Calculated properties

Q: What does r²SCAN give for MgHgCd2S4 in I-42m?
A: The r2SCAN-BTE κl ∥ a at 300 K is 2.50 W/(m K), the κL along b at 300 K (r2SCAN, phonon BTE) is 2.50 W/(m K), the phonon thermal conductivity along the c axis at 300 K from r2SCAN Boltzmann transport calculations is 1.97 W/(m K), the cutoff MFP giving half of the total lattice thermal conductivity at 300 K by the BTE with the r2SCAN meta-GGA is 63.6 nm, the average LTC at 300 K excluding isotope scattering, from r2SCAN Boltzmann transport calculations is 2.36 W/(m K) and the four-phonon (4ph) share of scattering among the phonons responsible for heat transport at 300 K from the Peierls–Boltzmann equation in r2SCAN is 31.6 %.

Task: estimate the perturbation theory (r2SCAN) result for Cu2GaAlTe2S2 in C2.
Answer: ε_inf specified in the AMSET settings 8.5